Calculated properties

According to r2SCAN+rVV10, the etch step (*O)2SiF2 + HCl(g) → (*O)SiClF2 + *OH (HCl breaking the Si-O back bond; once the site has reacted with 1 HF) on α-cristobalite SiO2(101) at 4.9 NH2/nm² (1.63 nm² cell) (remark: this method missed its lab check on barriers; a proton is already shared or passed in the adsorbed state; the surface is metastable, as it has a lower form) has an activation barrier (from the adsorbed state) of 1.62 eV and an overall barrier (largest rise from any state to a later one) of 1.62 eV.
At the RPBE//r2SCAN+rVV10 level, the reaction GeH3C4H9(g) → GeH2C4H9* + H* (dissociative adsorption) at the two atoms of one dimer (bare Ge and bare Ge) on H-terminated Ge(001)-(2×1) except at the reaction site (2.56 nm² cell) (remark: r2SCAN+rVV10 missed its lab check on barriers) shows an activation barrier (from the adsorbed state) of 0.58 eV, a transition-state energy (relative to the separated reactants) of 0.65 eV, a reverse barrier of 1.57 eV and an overall barrier (largest rise from any state to a later one) of 0.65 eV.
According to rev-vdW-DF2//r2SCAN+rVV10, the reaction N-SiH2(NHtBu)* + NH2 → N-SiH(NHtBu)* + NH3 (hydrogen abstraction by a radical; following N-H* + SiH2(NHtBu)2 → N-SiH2(NHtBu)* + tBuNH2; the grafted Si is bonded to one NH of the surface) on (0001) surface of β-Si3N4 covered with NH2 (6.0 nm⁻²) and NH (6.0 nm⁻²) (1.50 nm² cell) (remark: not checked against measurements) has an activation barrier (from the adsorbed state) of -0.03 eV, a transition-state energy (relative to the separated reactants) of -0.33 eV, a reverse barrier (from the adsorbed products) of 0.88 eV and an overall barrier (largest rise from any state to a later one, desorption included) of 0.27 eV.